DFT results

Within r2SCAN+U, Ca2CrO4 (Pna21, orthorhombic) (remark: the magnetic order is undecided) is found to have a largest atomic moment of 1.55 μB, a magnetisation of 0.00 T and a lead of parallel spins over the best other order of -2 meV per magnetic atom.
Within r2SCAN meta-GGA, Ru2SiW (I4/mmm, tetragonal) is found to have a largest atomic moment of 0.56 μB, a magnetisation of 0.32 T, a size of the spin polarisation at Fermi level of 36 % and a lead of parallel spins over the best other order of 13 meV per magnetic atom.
Within r2SCAN+rVV10, O6RuY2 (P21/c, monoclinic) is found to have a largest atomic moment of 0.99 μB, a magnetisation of 0.00 T and a lead of parallel spins over the best other order of -5 meV per magnetic atom.
Within r2SCAN meta-GGA, Al18Co8Mn9Ni (C2/m, monoclinic) is found to have a largest atomic moment of 2.94 μB, a magnetisation of 0.59 T, a size of the spin polarisation at Fermi level of 12 % and a lead of parallel spins over the best other order of 44 meV per magnetic atom.
Mg2MnPd6 (P42/mnm, tetragonal) was studied in r2SCAN meta-GGA (remark: the magnetic order is undecided), where its largest atomic moment equals 4.05 μB, its magnetisation equals 0.39 T, its size of the spin polarisation at Fermi level equals 7 % and its lead of parallel spins over the best other order equals 2 meV per magnetic atom.
Sr16Y7Bi8TiO48 (P1) was studied in r2SCANh (remark: the magnetic order is undecided), where its largest atomic moment equals 0.16 μB and its magnetisation equals 0.01 T.
Within r2SCAN+U, Cr8Cu7O32Sn (P-1, triclinic) is found to have a largest atomic moment of 0.64 μB, a magnetisation of 0.10 T, a size of the spin polarisation at Fermi level of 100 % and a lead of parallel spins over the best other order of 4 meV per magnetic atom.
FeGaMn4 (C2/m, monoclinic) was studied in r2SCAN+rVV10, where its largest atomic moment equals 3.37 μB, its magnetisation equals 0.00 T, its size of the spin polarisation at Fermi level equals 0.00 % and its lead of parallel spins over the best other order equals -182 meV per magnetic atom.
Ag24CoP24S23 (P1, triclinic) was studied in r2SCAN meta-GGA (remark: the magnetic order is undecided), where its largest atomic moment equals 1.50 μB, its magnetisation equals 0.01 T and its lead of parallel spins over the best other order equals -1 meV per magnetic atom.
Within r2SCAN+U+rVV10, Al2NiS4 (P-3m1, trigonal) (remark: the magnetic order is undecided) is found to have a largest atomic moment of 1.54 μB, a magnetisation of 0.17 T and a lead of parallel spins over the best other order of 0.0 meV per magnetic atom.
Co2Ni13 (P-1) was studied in GGA-PBEsol, where its largest atomic moment equals 1.75 μB, its magnetisation equals 0.86 T, its size of the spin polarisation at Fermi level equals 75 % and its lead of parallel spins over the best other order equals 88 meV per magnetic atom.
CrO8Re2 (P-3m1, trigonal) was studied in r2SCAN meta-GGA (remark: the magnetic order is undecided), where its largest atomic moment equals 2.03 μB, its magnetisation equals 0.14 T, its size of the spin polarisation at Fermi level equals 100 % and its lead of parallel spins over the best other order equals 1 meV per magnetic atom.
Within r2SCAN+rVV10, Te6UY (Amm2, orthorhombic) (remark: the magnetic order is undecided) is found to have a largest atomic moment of 2.55 μB, a magnetisation of 0.12 T and a size of the spin polarisation at Fermi level of 52 %.
Within r2SCAN+U, ScV2O6 (P1) (remark: the magnetic order is undecided) is found to have a largest atomic moment of 0.68 μB, a magnetisation of 0.04 T and a lead of parallel spins over the best other order of -4 meV per magnetic atom.
Within r2SCAN meta-GGA, rock-salt VN (Fm-3m) is found to have a largest atomic moment of 1.05 μB, a magnetisation of 0.00 T, a size of the spin polarisation at Fermi level of 0.00 % and a lead of parallel spins over the best other order of -141 meV per magnetic atom.
Within r2SCAN+rVV10, La6O2Sn3 (Cmmm, orthorhombic) (remark: the magnetic order is undecided) is found to have a largest atomic moment of 0.13 μB, a magnetisation of 0.10 T and a size of the spin polarisation at Fermi level of 33 %.